Computed values

Task: estimate the LAK on r²SCAN geometries result for a Zn atom (bonded to 3 O and 1 H; to 4 O without the defect; 1.91 Å from the defect) at an O vacancy holding two H (charge 0; as two H on metals; the missing O was bonded to 2 Ga and 1 Zn; nearest metals Ga at 1.9 Å, Zn at 2.1 Å, Ga at 2.2 Å, In at 3.4 Å and Ga at 3.7 Å) in InGaZnO4 in a low-density amorphous state at 5.24 g/cm³ (remark: such values missed their lab check; a learned potential made the glass).
Answer: nuclear quadrupole coupling constant C_Q of ⁶⁷Zn 34.7 MHz

Task: estimate the transition-state theory on rev-vdW-DF2//r²SCAN+rVV10 result for methanethiol adsorbed on pristine TiN(100) (1.16 nm² supercell) (remark: not checked against measurements).
Answer: Arrhenius parameter Ea of molecular desorption at 250 °C 0.61 eV, base-10 logarithm of the rate constant for desorption of the intact molecule in s⁻¹ at 150 °C 8.8, base-10 logarithm of the rate constant for desorption of the intact molecule in s⁻¹ at 250 °C 10.2, base-10 logarithm of the rate constant for desorption of the intact molecule in s⁻¹ at 350 °C 11.1 and base-10 logarithm of the rate constant for desorption of the intact molecule in s⁻¹ at 450 °C 11.8

Task: estimate the r²SCAN + spin-orbit coupling + Boltzmann transport with a constant mean free path result for Y5Ge4 [Cmce] (r2SCAN-relaxed structure, b < c < a) (remark: the same calculation in r2SCAN missed its lab check; so anisotropic that a polycrystal's value can lie far from the mean).
Answer: Hall carrier density at 295 K from the absolute value of the average Hall coefficient 0.925 ×10²² cm⁻³ and ratio of Hall mobility to mean free path (in nm) at 295 K 1.88 cm² V⁻¹ s⁻¹

Q: What does optB88-vdW//rev-vdW-DF2 give for Ti(CH3) adsorbed on Al-terminated Al3Ti(110) (remark: the same calculation in rev-vdW-DF2 missed its lab check)?
A: The formation energy w.r.t. Ti(s) + CH4(g) + H2(g) is 0.70 eV.

Q: What does HSE06 ΔSCF on r²SCAN+rVV10 geometries give for a C atom (bonded to 3 H and C; one of 2 alike) of gaseous diethylzinc (ZnEt2) (isolated molecule) (remark: its lab check passed, but lacked some of these elements)?
A: The C 1s core ionization energy (vacuum-level reference, calibrated using one measured peak) is 290.37 eV and the C 1s BE shift from C with 4 bonded H neighbors in CH4 vapor is -0.47 eV.

Q: What does r²SCAN+rVV10 give for a single Ru adatom on the W(110) surface alloy with 25 at.% Sb in the outermost layer (remark: this method missed its lab check on metal adatoms; the added element's arrangement is assumed; one such structure, met by chance)?
A: The adsorption energy relative to the gas-phase atom after incorporation into or restructuring of the surface is -8.178 eV.

Q: What does LAK + Landauer transport give for 7 H atoms per nm² between two MnP-type NiSi(010) crystals (stacking from bottom to top, close-packed rows parallel) (remark: the same calculation in r2SCAN missed its lab check on sharp joins of pure metals; an idealized interface; a lower structure may exist)?
A: The specific resistance is 0.429 fΩ m², the R̄ is 19.2 % and the area-normalized Landauer conductance is 0.4477 ×10¹⁵ S/m².

Q: What does ωB97X-D3(BJ) give for the gas-phase protolysis Ga(C2H5)3 + CH3OH → Ga(C2H5)2(CH3O) + C2H6?
A: The r(Ga–C) of the reacting bond in the first reactant is 1.98 angstrom, the MBO(Ga–C) for the reacting bond in the first reactant is 1.01, the Hirshfeld partial charge on the Ga atom of the first reactant is 0.50 e, the H–O interatomic distance for the bond undergoing reaction in the second reactant is 0.96 angstrom and the Mayer bond index for the H-O bond that reacts in the second reactant is 0.98.

Task: estimate the ωB97M-V//r²SCAN+rVV10 result for the reaction N-H* + Mo(NtBu)2(NMe2)2 → N-Mo(NtBu)2(NMe2)* + HNMe2 (Mo(NtBu)2(NMe2)2 = bis(tert-butylimido)bis(dimethylamido)molybdenum) on AlN(0001) with 0.75 ML NH2 + 0.25 ML NH3 on the surface Al atoms (1.00 nm² supercell) (remark: r2SCAN+rVV10 missed its lab check on barriers; a lower path may exist; crowded by its periodic images; the polar slab has an unscreened field).
Answer: activation energy Ea referenced to the adsorbed state 1.25 eV

Q: What does harmonic transition-state theory on RPBE//rev-vdW-DF2 give for the reaction Ti(C6H6)* → Ti* + C6H6* on Al-terminated γ-TiAl(110)?
A: The 300 °C reverse rate constant per site at unit coverages, log10(k/s⁻¹) is 9.0.

Task: estimate the PBE0-D3(BJ)//ωB97X-D3(BJ) result for the gas-phase reaction Al(CH3CH(CH3)O)(CH3)2 + Si(OH)2(OSiH3)2 → Al(OSi(OH)(OSiH3)2)(CH3CH(CH3)O)(CH3) + CH4 (second reactant: a molecular model of a geminal silanol; surface modeled: silica) (remark: not checked against measurements; the new group bends back onto the metal, which a surface may not allow).
Answer: reaction enthalpy ΔHr (298 K) -174.7 kJ/mol

Task: estimate the PBEsol ΔSCF on r²SCAN geometries result for O_i in magnesium monoxide (MgO) [Fm-3m] (charge -2, atom: O with 4 Mg at 1.83 Å and 4 O at 2.31 Å, part of the defect) (remark: such values missed their lab check).
Answer: O 1s BE shift vs. pristine crystal -4.15 eV

Task: estimate the LC-ωPBE-D3(BJ)/SMD//B3LYP-D4 with no outer waters result for the aqueous conversion of [Sn(C2H4O7P2)(H2O)2]²⁻ (distorted seesaw, singlet, ligand bound by 2 phosphoryl O, protonated at alcohol O) to [Sn(C2H5O7P2)(OH)]²⁻ (trigonal pyramidal, singlet, ligand bound by 2 phosphoryl O, protonated at alcohol O and phosphoryl O) (balanced by liquid water; ligand, in any protonation state: 1-hydroxyethane-1,1-diphosphonate) (remark: not checked against measurements).
Answer: standard free energy change ΔG° at 25 °C -7.8 kJ/mol

Task: estimate the PBE0-D3(BJ) result for the gas-phase reaction Ru(tBu-amd)2(CO)2 → Ru(tBu-amd)(CO)2 + tBu-amd (tBu-amd: N,N'-di-tert-butylacetamidinato) (remark: not checked against measurements).
Answer: bond dissociation energy at 298 K (as an enthalpy) 297.9 kJ/mol and ΔS(298 K, 1 bar) for the reaction 267 J/(mol K)

Task: estimate the r²SCAN+rVV10 result for monoclinic (P21/c) ZrO2 with uncompensated vacancies on 3.12% of the O sites (clamped to the polar phase's (001) plane at 0% biaxial strain, in its own lowest orientation, Zr32O62 cell) (remark: not checked against measurements).
Answer: minimum pseudocubic lattice parameter 5.063 angstrom, intermediate pseudocubic lattice parameter 5.263 angstrom and longest cell edge in the pseudocubic setting 5.269 angstrom

Q: What does r²SCAN+rVV10//rev-vdW-DF2 give for the AlCl3/Rh(111) adsorption system (remark: the same calculation in rev-vdW-DF2 missed its lab check; some starts fell apart, so it may be short-lived; the slab's lower magnetic state isn't used)?
A: The surface binding energy of the adsorbate, Eb (negative if bound) is -2.53 eV and the formation energy w.r.t. Al(s) + HCl(g) + H2(g) is -5.65 eV.

Q: What does scalar-relativistic r²SCAN give for an isolated pair of neutral Zr and Tl atoms (lowest electronic state found, the interaction energy over the bare nuclei's repulsion) (remark: not checked against measurements; r2SCAN's free Zr atom has a configuration that isn't the lowest in CCSD(T); lacks spin-orbit coupling, which matters here)?
A: The Coulomb screening factor for atoms 1.1 Å apart is 0.00426, the Coulomb screening factor for atoms 1.2 Å apart is 0.00308, the Coulomb screening factor for atoms 1.3 Å apart is 0.00224, the Coulomb screening factor for atoms 1.4 Å apart is 0.00164, the Coulomb screening factor for atoms 1.5 Å apart is 0.00120 and the Coulomb screening factor for atoms 1.6 Å apart is 0.000871.

Q: What does r²SCAN+rVV10 give for Pca2₁ ZrO2 with 6.25% Ce on the cation sites ((111) thin film, in-plane biaxial strain +3%, one Zr30Ce2O64 quasirandom supercell, homogeneous ferroelectric switching along the polar/spacer layer-exchange path)?
A: The average relative displacement of anions and cations on polarization reversal is 0.456 angstrom and the anion effective charge Z_eff averaged over its displacement is -1.94 e.

Task: estimate the hybrid DFT (HSE06) result for 1T-HfSe2 (monolayer, free-standing), defect: Sb adatom (remark: not checked against measurements).
Answer: binding energy of the free neutral atom to the sheet (positive if bound) 0.28 eV

Q: What does RPBE ΔSCF on r²SCAN+rVV10 geometries give for a surface Ru atom (bonded to 6 Al and 4 Ru, and to S of the adsorbate; 0.1 Å above the adsorbate-free surface's top heavy atom; one of 2 alike) beside reacted COS (split into CO (on Ru) and S (on Al and Ru)) on pristine RuAl(110) (at a coverage of 1.00/nm²) (remark: its lab check passed, but had no case like this; its calibration, in a metal, may not carry over; other products may be lower)?
A: The EB(Ru 3d5/2) (EF = 0, calibrated to one experimental line) is 279.00 eV.

Task: estimate the DFT (r2SCAN) result for a Zn atom (with a share of the trapped electrons; neighbours O at 2.07, 2.07 and 2.15 Å; nearest metal Ga at 2.39 Å; 3.21 Å from the defect) at an O vacancy holding one H (charge -1; as H on metal; the missing O was bonded to 2 Ga and 2 Zn; nearest metals Ga at 1.8 Å, Zn at 2.6 Å, Zn at 2.8 Å, Zn at 3.3 Å and Zn at 3.4 Å) in amorphous gallium-zinc oxide (1:2 Ga:Zn) (remark: such values missed their lab check; a learned potential made the glass; metals trap two of the electrons, and in HSE06 such forms are almost never as stable as charge +1; includes a lasting rearrangement of the glass).
Answer: nuclear quadrupole coupling constant C_Q of ⁶⁷Zn -24.4 MHz and asymmetry ηQ of the quadrupole coupling tensor 0.49

Task: estimate the transition-state theory on PBE0-D3(BJ) result for the gas-phase reaction W(NEt2)6 → WH(NEt2)5 + EtN=CHMe (remark: not checked against measurements).
Answer: log10 of the high-pressure-limit rate constant in s⁻¹ at 200 °C -12.0, log10 of the high-pressure-limit rate constant in s⁻¹ at 300 °C -7.5 and log10 of the high-pressure-limit rate constant in s⁻¹ at 400 °C -4.4

Task: estimate the transition-state theory on r²SCAN+rVV10 result for the reaction N-H* + TiCl4 → N-TiCl3* + HCl at a full inhibitor layer of acetic acid (bound by AcOH + NH2* → C2H3O2* + NH3; 4.3 per nm²), less one molecule per cell, on a-Si3N4 with 4.3 NH2/nm² and 4.3 NH/nm² (surface cell area 1.16 nm², p = 10 Pa) (remark: not checked against measurements; its edge-sharing tetrahedra may be unusually reactive; one patch of a glass that a learned potential made; the slab has a lower form; with estimated vibrations).
Answer: log10 of the site-normalized net reaction rate in s⁻¹ at 150 °C, with competing channels neglected -2.1, log10 of the site-normalized net reaction rate in s⁻¹ at 250 °C, with competing channels neglected 0.7 and log10 of the site-normalized net reaction rate in s⁻¹ at 350 °C, with competing channels neglected 1.4

Q: What does r²SCAN+rVV10 give for the etch step (*Si)SiCl3 + Cl(g) → *Si• + SiCl4(g) (Cl• breaking the last Si-Si back bond) on Si(111) with one H on each top Si atom (1.15 nm² surface cell) (remark: without the halogen atom's spin-orbit coupling)?
A: The zero-point correction to the adsorption energy before reaction is 0.01 eV and the difference in zero-point vibrational energy between the separated products and the separated reactants is 0.02 eV.

Task: estimate the hybrid DFT (HSE06) result for F substituting for O in a TiN(001)/monoclinic HfO2(010)/TiN(001) stack carrying 7.5 extra O atoms per nm² (distance to the outermost electrode plane 10.0 Å, interface 1, in HfO2 (monoclinic), coordination 3 Hf, sheet density 9.4×10¹³ cm⁻²) (remark: one site in one model; not checked against measurements).
Answer: defect formation energy at the electrode Fermi level, referenced to F2 and O2 molecules -0.10 eV

Task: estimate the RPBE//r²SCAN+rVV10 result for the reaction SiH2Cl* → SiH2* + Cl* (decomposition of an adsorbed fragment; the group's Cl moves to a surface Si atom that is three or more bonds from its site, and its Si atom bonds to a surface Si atom that is two bonds from its site) at the two atoms of one dimer (Si-SiH2Cl and Si-Cl) on otherwise clean Si(001)-2×1 with one Ge atom substituted at the nearest equivalent top-layer site that is not bonded to the site (2.36 nm² surface cell) (remark: not checked against measurements).
Answer: energy of reaction to the product, lowest-energy site found -0.71 eV

Task: estimate the r²SCAN+rVV10 result for the reaction HfCl4 → HfCl3* + Cl* at a full inhibitor layer of methanesulfonic acid (bound by MeSO3H → CH3SO3* + ½ H2; 5.7 per nm²) on clean Ru(0001) (1.57 nm² supercell) (remark: includes a rearrangement of the surface; the inhibitors move aside, over an unknown barrier).
Answer: Bader atomic charge of the Ru atom taking part in the reaction, at the transition state 0.07 e, Bader atomic charge of the Hf atom taking part in the reaction, at the transition state 2.52 e and Bader atomic charge of the Cl atom taking part in the reaction, at the transition state -0.63 e

Task: estimate the r²SCAN-D4//ωB97X-D3(BJ) result for the gas-phase dissociative ionization e⁻ + SiMe2F → SiMeF + CH3⁺ + 2 e⁻ (remark: not checked against measurements).
Answer: 0 K thermochemical threshold energy 12.63 eV

Task: estimate the r²SCAN-D4//ωB97X-D3(BJ) result for the gas-phase ion-pair dissociation e⁻ + AlH2Cl → AlHCl⁺ + H⁻ + e⁻ (remark: not checked against measurements).
Answer: 0 K thermochemical threshold energy 10.28 eV

Task: estimate the dielectric-dependent range-separated hybrid r²SCAN result for a single S atom adsorbed on a suspended 2H-MoTe2 monolayer (remark: a charge is only barely stable).
Answer: ground-state charge for electron chemical potential at midgap 0.00 e, highest thermodynamically stable charge state 0.00 e and most negative thermodynamically stable charge -1 e

Task: estimate the r²SCAN+rVV10 result for the reaction O-ZnEt* + O3 → O-Zn(CH2CH2-OOOH)* (oxidant's insertion; following O-H* + ZnEt2 → O-ZnEt* + C2H6; the grafted Zn is bonded to one O and one OH of the surface) on hydroxylated wz-ZnO(0001) with 5.6 bridging OH per nm² (1.08 nm² surface cell) (remark: the polar slab has an unscreened field).
Answer: Bader atomic charge Q(C) of the reacting atom in the transition-state structure -0.10 e and Bader atomic charge Q(H) of the reacting atom in the transition-state structure 0.34 e

Task: estimate the ωB97M-V/C-PCM//B3LYP-D4 result for the rupture of the Si–O linkage in an anionic cluster model of borosilicate glass, SiF3-OB(OH)3⁻, by H3PO4 with water as solvent (extra explicit waters: 3, etchant: 1 M, mechanism: associative) (remark: this method missed its lab check).
Answer: Gibbs energy of the third reaction intermediate (adduct) minus the summed Gibbs energies of the individual reactants at 25 °C -23.7 kJ/mol, free energy of the adduct INT4 relative to the isolated reactants at 25 °C 7.7 kJ/mol, ΔG of TS5 (Si–O cleavage) vs. separated reactants at 25 °C 1.0 kJ/mol and product-complex free energy at 25 °C, referenced to the free reactants -8.6 kJ/mol